| Crystal | Symmetry | Case | Functional | Remark | Result |
|---|---|---|---|---|---|
| otherwise clean Ge(111)-2×2 with adatoms | - | reaction I* + H* → HI(g) (recombinative desorption) at an adatom and the nearest rest atom (Ge-I and Ge-H), slab model with a 1.66 nm² lateral cell | HSE06-D3(BJ)//r2SCAN+rVV10 | not checked against measurements | reaction energy (to the separated products) 1.86 eV |
| uncoated GaN(10-10) substrate | - | ordered monolayer of the amine C8H19N (R-NH2 → RNH2*, R = octyl), 2.43 molecules/nm², 2 per cell | rev-vdW-DF2 | not checked against measurements; protons moved, so the layer isn't quite the equation's product | reaction energy per molecule (from the uncoated surface and the gas, negative if favourable) -2.42 eV; reaction energy per area (from the uncoated surface and the gas, negative if favourable) -5.9 eV/nm² |
| Ni2Al3 | P-3m1 | cleavage on the (01-12) plane, D513 structure, cut between atomic planes 1.83 Å apart, with Ni and Al outermost on both sides | PBEsol on rescaled r2SCAN geometries | not checked against measurements; the indices depend on the axes' setting, which may be turned 180° about c from the usual one | relaxed work of separation (both faces together, in the 1×1 cell) 4.06 J/m²; rigid work of separation (both faces together, unrelaxed) 4.18 J/m²; peak traction (in rigid separation, estimated at r2SCAN's peak opening) 27.3 GPa |
| amorphous oxide of In and Zn in the atomic ratio 1:3 | - | O atom (bonded to 2 In and 2 Zn; 2.74 Å from the defect) at an O vacancy with one H 4.1 Å away (charge -1; as H on metal; the missing O was bonded to 1 In and 3 Zn; the metals nearest to the vacant site are In at 1.4 Å, Zn at 1.8 Å, Zn at 2.1 Å, Zn at 2.7 Å and Zn at 3.3 Å) | r2SCAN | such values missed their lab check; a learned potential made the glass; it may ionize in a larger cell; metals trap two of the electrons, and in HSE06 such forms are almost never as stable as charge +1; the sign means little, as η is near 1 | quadrupole coupling C_Q of ¹⁷O 1.98 MHz; field-gradient asymmetry η 0.99 |
| aqueous-phase process [La(H2O)9]³⁺ + C2H4O7P2⁴⁻ → [La(C2H4O7P2)(H2O)5]⁻ + 4 H2O | - | ligand, in any protonation state: 1-hydroxyethane-1,1-diphosphonate | PBE0-D3(BJ)/SMD//B3LYP-D4 with 12 explicit outer waters | the same calculation in ωB97M-V/SMD missed its lab check; the method's mean absolute error on like measurements is 3.3 log units | log10 of the binding constant at 25 °C 19.2 |
| cleavage of Si2Cl6* to 2 SiCl3* on Ni/Si-terminated NiSi(111) at 2.6 PF3 nm⁻² precoverage | - | slab area 1.16 × 10⁻¹⁴ cm² per cell | harmonic transition-state theory on optB88-vdW//rev-vdW-DF2 | the same calculation in rev-vdW-DF2 missed its lab check on clean surfaces' barriers; only an estimate, as no saddle converged; may be too fast, as any rise to the separated fragments isn't counted; further bonds break past the saddle | log10 of the forward rate constant in s⁻¹ (200 °C) -2.5; log10 of the forward rate constant in s⁻¹ (300 °C) 0.0; log10 of the forward rate constant in s⁻¹ (400 °C) 1.7; log10 of the reaction probability per collision from the gas (300 °C, if the layer doesn't block it) -11.5 |
| Zr_Al substitutional defect at the Σ5 (310)[001] symmetric tilt GB in CuAl2 (θ) | - | most favorable segregation site, 1 solute per 0.91 nm² | r2SCAN | - | shortest Zr-Al distance from the solute 2.82 Å; shortest Zr-Cu distance from the solute 2.96 Å; Bader charge of the Zr solute 1.17 e; Voronoi volume of the Zr solute 18.3 Å³ |
| amorphous oxide of In and Zn in the atomic ratio 1:1 | - | O atom (bonded to 3 In and 1 Zn; 3.94 Å from the defect) at an O vacancy holding one H (charge -1; as H on metal; the missing O was bonded to 1 In and 2 Zn; nearest metals Zn at 1.7 Å, Zn at 1.9 Å, In at 2.1 Å, Zn at 3.3 Å and Zn at 3.5 Å) | HSE06 on r2SCAN geometries | such values missed their lab check; a learned potential made the glass; it may ionize in a larger cell; metals trap two of the electrons, and in HSE06 such forms are almost never as stable as charge +1 | quadrupole coupling C_Q of ¹⁷O 1.50 MHz |
| baddeleyite-type hafnium dioxide | - | Mg_Hf–Y_Hf complex, q = 0, S = 1/2, approximately C1 symmetry | DD-PBE0 on HSE06 geometries | - | net spin on all the Hf atoms -0.01 electrons; net spin on all the Mg atoms 0.00 electrons; net spin on all the O atoms 1.01 electrons; net spin on all the Y atoms 0.00 electrons |
| amorphous InGaZnO4 (cooled at 3 K/ps) | - | Ga atom (bonded to 4 O; 2.62 Å from the defect) at interstitial H (charge +1; as a hydroxyl; nearest metals Zn at 2.3 Å, Zn at 2.4 Å, Zn at 2.5 Å, Ga at 2.6 Å and In at 2.9 Å) | LAK on r2SCAN geometries | such values missed their lab check; a learned potential made the glass; includes a lasting rearrangement of the glass; the sign means little, as η is near 1 | quadrupole coupling C_Q of ⁷¹Ga -19.7 MHz |
| Al(CH3CH(CH2)CH3)2Br adsorbed on Al-terminated D0₂₃-ZrAl3(110) | - | - | optB88-vdW//rev-vdW-DF2 | the same calculation in rev-vdW-DF2 missed its lab check on binding energies; some starts fell apart, so it may be short-lived | harmonic free energy of adsorption at 10 Pa (200 °C) -0.27 eV; harmonic free energy of adsorption at 10 Pa (300 °C) 0.03 eV; harmonic free energy of adsorption at 10 Pa (400 °C) 0.33 eV |
| the gas-phase ligand exchange SiCl3CH3 + Al(CH3)3 → SiCl2(CH3)2 + Al(CH3)2Cl | - | - | transition-state theory with Eckart tunneling on ωB97M-V//ωB97X-D3(BJ) | not checked against measurements | log10 of the rate constant in cm³ molecule⁻¹ s⁻¹ (100 °C, high-pressure limit) -27.0; log10 of the rate constant in cm³ molecule⁻¹ s⁻¹ (200 °C, high-pressure limit) -24.6; log10 of the rate constant in cm³ molecule⁻¹ s⁻¹ (300 °C, high-pressure limit) -23.0; log10 of the rate constant in cm³ molecule⁻¹ s⁻¹ (400 °C, high-pressure limit) -21.8 |
| amorphous In-Ga-Zn-O (In:Ga:Zn = 4:1:1) | - | In atom (bonded to 5 O; to 6 O without the defect; 2.80 Å from the defect) at an O vacancy holding two H (charge 0; as two H on metals; the missing O was bonded to 3 In and 1 Zn; nearest metals In at 2.2 Å, Zn at 2.2 Å, In at 2.3 Å, In at 2.5 Å and Ga at 3.2 Å) | r2SCAN | not checked against measurements; a learned potential made the glass; with the core hole its sign may differ | initial-state In 1s binding-energy shift (relative to its element's mean in the defect-free film) 0.28 eV; initial-state In 1s binding-energy shift (relative to the same atom without the defect) 0.07 eV |
| a-GeSe | - | reaction Ge-Ge + HCl → Ge-Cl + H-Ge of one molecule with one Ge-Ge bond, Ge–Ge bond of 2.59 Å selected to give a low product energy, with 2 Se and 1 Ge around the attacked Ge and 3 Se plus 1 Ge on the leaving Ge, at angles of 107°, 116° and 122° to the bond | PBE0-D3(BJ) on r2SCAN+rVV10 geometries | the same calculation in r2SCAN+rVV10 missed its lab check on reaction energies; a learned potential made the glass; the molecule splits at another bond first | reaction energy (from the free gas and the empty glass, negative if favourable) -0.41 eV |
| titanium disilicide | Cmcm | O_i defect | r2SCAN + defect scattering theory | not checked against measurements | residual resistivity in the dilute limit (averaged over directions) 32.0 μΩ cm per at.%; residual resistivity in the dilute limit (along b) 53.1 μΩ cm per at.%; residual resistivity in the dilute limit (along c) 23.7 μΩ cm per at.% |
| Si0.5Ge0.5(100)-(2×1), with one H on each dimer atom | - | etch step H(g) → H (on the site's neighbour Si), with none of the surface's bonds parted (the first reaction of H• near the Si-Si back bond of (*Si)2SiH2; once the site has reacted with 1 H2), near the site: one Si that starts bonded to Si at 2.35, Si at 2.36, Si at 2.39 and Ge at 2.41 Å, 1.22 nm² cell | r2SCAN+rVV10 | one random arrangement of the alloy | length of the new Si-H bond in the product 1.55 Å |
| hexagonal 2H-MoTe2 (P63/mmc) with Te sites 1.56% occupied by Br (4.1×10²⁰ dopants/cm³) | - | layered bulk, q = 0 dopants in a periodic supercell, cell fixed at the host r2SCAN+rVV10 lattice, dopant site 3m, spin-orbit coupling not included | TASK on r2SCAN+rVV10 geometries | not checked against measurements; another form is close in energy, and other methods may prefer it | magnetic moment per dopant 0.73 μB; magnetic moment on Br 0.01 μB; magnetic moment on Br's neighbors 0.82 μB |
| amorphous In-Ga oxide (In:Ga = 3:1) | - | In atom (bonded to 5 O; 3.89 Å from the defect) at an O vacancy (charge +2; the missing O was bonded to 2 In and 1 Ga; nearest metals Ga at 2.3 Å, In at 2.5 Å, In at 2.5 Å, Ga at 2.6 Å and In at 2.9 Å) | HSE06 on r2SCAN geometries | such values missed their lab check, which had only other elements; a learned potential made the glass | quadrupole coupling C_Q of ¹¹⁵In -65 MHz |
| amorphous In-Ga-Zn oxide (In:Ga:Zn = 10:1:1) | - | O atom (bonded to 3 In and 1 Zn; 3.30 Å from the defect) at interstitial H (charge +1; as a hydroxyl; nearest metals Zn at 2.5 Å, In at 2.8 Å, In at 2.9 Å, In at 3.0 Å and In at 3.0 Å) | r2SCAN | not checked against measurements; a learned potential made the glass; the structure isn't a minimum in HSE06; includes a lasting rearrangement of the glass; without the cell's charged background, about 0.2 eV higher per unit of positive charge; with the core hole its sign may differ | initial-state O 1s binding-energy shift (relative to its element's mean in the defect-free film) 0.07 eV; initial-state O 1s binding-energy shift (relative to the same atom without the defect) -0.18 eV |
| Rh(CH2CHCHCH2)Cp adsorbed on Rh(211) precovered with 7.9 O per nm² | - | slab area 1.78 × 10⁻¹⁴ cm² per cell | optB88-vdW//rev-vdW-DF2 | the same calculation in rev-vdW-DF2 missed its lab check on clean surfaces | formation energy (against Rh(CH2CHCHCH2)Cp(g)) -2.04 eV; change in adsorption energy from the clean surface (positive if weaker) 1.76 eV |
| gaseous Zn(acac)2 | - | name: bis(acetylacetonato)zinc | G0W0@ωB97X-D3(BJ)//ωB97X-D3(BJ) | not checked against measurements | binding energy of occupied level 14 (counted from the highest, with levels of like energy grouped) 14.9 eV; binding energy of occupied level 15 (counted from the highest, with levels of like energy grouped) 15.0 eV; binding energy of occupied level 16 (counted from the highest, with levels of like energy grouped) 15.4 eV; binding energy of occupied level 17 (counted from the highest, with levels of like energy grouped) 15.5 eV; binding energy of occupied level 18 (counted from the highest, with levels of like energy grouped) 16.1 eV; binding energy of occupied level 19 (counted from the highest, with levels of like energy grouped) 16.1 eV |
| the gas-phase dissociative electron attachment e⁻ + La(OH)(OiPr)2 → La(OiPr)2⁻ + OH | - | - | PBE0-D3(BJ)//ωB97X-D3(BJ) | not checked against measurements | thermochemical threshold energy at 0 K 4.35 eV |
| amorphous In-Ga-Zn-O (In:Ga:Zn = 3:1:1) | - | O atom (bonded to 2 In and 1 Zn; 2.64 Å from the defect) at an O vacancy with one H 3.4 Å away (charge -1; as H on metal; the missing O was bonded to 2 In, 1 Ga and 1 Zn; the metals nearest to the vacant site are In at 1.9 Å, In at 1.9 Å, In at 2.5 Å, Zn at 2.5 Å and Ga at 3.3 Å) | r2SCAN | not checked against measurements; a learned potential made the glass; metals trap two of the electrons, and in HSE06 such forms are almost never as stable as charge +1; without the cell's charged background, about 0.2 eV higher per unit of positive charge; with the core hole its sign may differ | initial-state O 1s binding-energy shift (relative to its element's mean in the defect-free film) -0.23 eV; initial-state O 1s binding-energy shift (relative to the same atom without the defect) 0.36 eV |
| Mo | Im-3m | F-N pair (F off-centre on a vacant Mo site and interstitial N), 108-site supercell | r2SCAN | not checked against measurements; may include binding to the vacancy beside F; the interaction reaches far, so further shells and periodic images may matter; only an order of magnitude, with no vibrational entropy | log10 of the equilibrium pairing constant (the pairs' concentration over the product of the lone atoms', all per host atom, in dilute solution at 100 °C) 25.2; log10 of the equilibrium pairing constant (the pairs' concentration over the product of the lone atoms', all per host atom, in dilute solution at 400 °C) 13.8 |